Formula  System  Functional  Remark  Result
gas-phase reaction Mo(cyclo[CH2CHCHCHCHCHCH])(CO)2 + SiH3NHSiH3 → MoH(cyclo[CH2CHCHCHCHCHCH])(N(SiH3)2)(CO)2  second reactant: a molecular model of an imide bridge; surface modeled: silicon nitride  PW6B95-D3(BJ)//ωB97X-D3(BJ)  not checked against measurements  ΔH_rxn at 298 K -50.3 kJ mol⁻¹
ReCl4 + SiH3Cl abstraction channel of the gas-phase ReCl5 + SiH3 reaction  -  CCSD(T)//ωB97X-D3(BJ)  the same calculation in ωB97M-V missed its lab check on transition metals' reaction enthalpies; strong spin-orbit coupling is left out  ΔH_rxn at 298 K -191.2 kJ mol⁻¹
the gas-phase reaction Hhfac → hfac + H  Hhfac: hexafluoroacetylacetone (enol), hfac: hexafluoroacetylacetonate  RPBE//PBE0-D3(BJ)  not checked against measurements  enthalpy of reaction at 298 K 389.9 kJ mol⁻¹
gas-phase reaction MoH2Cp2 + Si(OH)(NH2)3 → MoH(OSi(NH2)3)Cp2 + H2  second reactant: a molecular model of a silanol on nitride; surface modeled: silicon nitride  PW6B95-D3(BJ)//ωB97X-D3(BJ)  not checked against measurements  ΔH_rxn at 298 K 14.5 kJ mol⁻¹